At the PBEsol level, GeSi2O6 in C222, No. 21 shows an enthalpy of formation of -2.35 eV atom⁻¹.
At the HSE06 level, TiPdSi in F-43m, No. 216 shows a computed minimum direct band gap of 2.110 eV.
According to PET-OMAD-S (machine-learned potential), Hf2N2S in P63/mmc has a lowest optical phonon frequency at Γ (imaginary shown as negative) of 50.94 cm^-1.
At the rev-vdW-DF2 level, Sn4PtS2Se8 in P3m1, No. 156 shows an enthalpy of formation of -0.36 eV atom⁻¹.
According to SevenNet-0 (machine-learned potential), HgRuP2 in R3m, No. 160 has a lowest optical phonon frequency at Γ (imaginary shown as negative) of -28.91 cm^-1.
At the PBE level, Cu4SSe in Amm2 shows a computed energy gap of 0.00 eV.
At the optB88-vdW level, ordered PdGe0.5Si0.5 in P2_1/m, No. 11 (-1.2% biaxial strain in the (001) plane) shows an electronic DOS in a window of about ±0.2 eV centered on the Fermi energy of 0.263 states/eV per atom.
According to PBEsol, Li9P2N in R-3m, No. 166 (+1.5% biaxial strain in the (10-10) plane) has a static k value of 11.1.
At the LDA level, rocksalt lithium chloride in Fm-3m, No. 225 shows a harmonic average of the effective mass of holes over crystal directions of 1.260 m_e.
At the PET-OMAD-S (machine-learned potential) level, Au5Ag2 in R-3m, No. 166 shows a lowest optical phonon frequency at Γ (imaginary shown as negative) of 23.51 cm^-1.
At the PBE level, La3Co2Ga2 in Pbcm, No. 57 shows a cell parameter a of 5.776 Å, a unit-cell edge length b of 8.262 Å and a lattice parameter c of 13.12 Å.
At the SCAN level, PdNiSi in F-43m, No. 216 shows an electronic DOS in a window of about ±0.2 eV centered on the Fermi energy of 0.578 states/eV per atom and an average Fermi velocity of 7.067 10⁵ m/s.
According to PBE, ordered Ga0.5Al0.5N in P3m1, No. 156 has an average volume per atom of 11.2 Å³/atom.
According to optB88-vdW, niobium disilicide in I4/mmm, No. 139 (on the lattice of WSi2) has an electronic DOS in a window of about ±0.2 eV centered on the Fermi energy of 0.334 states/eV per atom and an average Fermi velocity of 6.616 10⁵ m/s.
At the rev-vdW-DF2 level, 1T-tin diselenide in P-3m1, No. 164 (+1.8% shear strain between [1-100] and [0001]) shows a lowest optical phonon frequency at Γ (imaginary shown as negative) of 118.5 cm^-1.
According to r2SCAN, Ta2Nb2CN3 in Cm (+1.5% uniaxial strain along [100]) has an average volume per atom of 11.0 Å³/atom.